Formula, Symmetry, System, Theory, Result
BHN2Ra2, "Cmcm, No. 63", -, r2SCANh, net magnetic moment μ 0.0 μB/atom
LuSb3F12, Cm, -, r2SCAN+D3, enthalpy of formation -2.9 eV atom⁻¹
srebrodolskite (dicalcium ferrite), -, -, r2SCAN+U, calculated min. direct gap 2.32 eV
ordered PtI0.5Br1.5, "Cc, No. 9", -, HSE06+D3, average volume per atom 26 A^3/atom
Rb2Te3, "Pmmn, No. 59", -, hybrid DFT (HSE06), calculated min. direct gap 1.50 eV
PtIrO4, Cmmm, -, DFT (r2SCAN), calculated bandgap 0.0 eV
Ag2FeGeSe4, I-42m, -, DFT (r2SCAN), calculated min. direct gap 0.79 eV
La2Pt3Sn3, "P63/mcm, No. 193", no spin, DFT (r2SCAN), enthalpy of formation -0.8 eV atom⁻¹